Computed values

PET-OMAD-S (machine-learned potential) predicts that S incorporated on the N sublattice (S_N) in MoWN2 (P63/mmc) (on 1 of 16 sublattice sites) has a substitution energy E_sub of 1.91 eV.